HSE06 gives a neutral missing sulfur atom (next to 2 Fe, 1 Rh and 1 S) in FeRhS4 in P21/c (24-site supercell, all Δμ = 0 relative to the elemental phases) (remark: doubtful: it includes the strain energy of another functional's geometry) a defect formation enthalpy ΔHf of 1.4 eV. PBEsol predicts that a neutral missing manganese atom in MnIr3Al2 in P4/mmm (24-site supercell, all Δμ = 0 relative to the elemental phases) has a defect formation enthalpy ΔHf of 1.9 eV.